Calculated properties

PBE run on RuPdGe2 in P21 (remark: doubtful: it includes the strain energy of another functional's geometry) finished: energy of formation = -0.23 eV per atom